At the DFT (LDA) level, ordered Hf0.5Ti0.5O2 (No. 6) (remark: doubtful) shows an effective mass of electrons of 1.99 mₑ.
According to DFT-PBEsol, AuNi8PdSn2 (No. 156) has an atomic volume of 13 Å^3/atom.
At the DFT-r2SCAN level, AlIn2Sb3 (Imm2) (+2% uniaxial strain along [100]) shows a longest Al–X distance (X = first-shell neighbor) of 3.723 Å and an average lateral strain of -0.015 %.
At the r²SCAN+D3(BJ) level, F2OV (No. 44) (AFM ↑↓↑↓) shows a calculated VBM–CBM gap of 1.4 eV.
According to DFT-r2SCAN, In3Pd2Y3 (No. 189) (-2.4% (0001) biaxial strain) has an atomic volume of 23 Å^3/atom.
According to M06-2X, AlGa2PTe3 (No. 8) (remark: doubtful) has a calculated lowest direct bandgap of 3.035 eV.
According to PET-OMat-S (machine-learned potential), FeMn4Ni4Pt (No. 99) (remark: doubtful: it relaxed to a cell whose proportions differ from the given one's by over 8%) has an arithmetic mean of the Voigt and Reuss shear moduli of 38.06 GPa, a Young's modulus (Voigt–Reuss–Hill average) of 105.4 GPa, a second-order elastic constant C11 of 181.6 GPa, a second-order elastic constant C12 of 121.6 GPa, a second-order elastic constant C13 of 151.6 GPa and a second-order elastic constant C33 of 158.6 GPa.
According to PBE0@PBE, LaLuO3 (No. 221) has a calculated lowest direct bandgap of 4.994 eV. Measurements on LaLuO3 (perovskite, Pnma) find an optical gap of 5.6 eV.